First-principles data

1. β polymorph of Ga2O3 (C2/m) with 6.3×10²⁰ phosphorus atoms per cm³ in place of 1.67% of its gallium atoms, periodic array of neutral dopants, site beside 4 O, at the undoped r2SCAN lattice, site symmetry m: r2SCAN (remark: not checked against measurements) mean P nearest-neighbour bond length 1.558 Å, d_min(P–NN) 1.548 Å, maximum nearest-neighbour distance of P 1.567 Å, P off-centering distance 0.04 Å, average first-nearest-neighbor (1NN) distance at the host site prior to substitution 1.847 Å, direction-averaged linear strain of the lattice at zero stress 0.217 %